WC run on Sn5Ge3 in No. 215 (remark: doubtful) finished: density of electronic states g(E) within roughly 0.2 eV on either side of the Fermi level = 0.069 states/eV per atom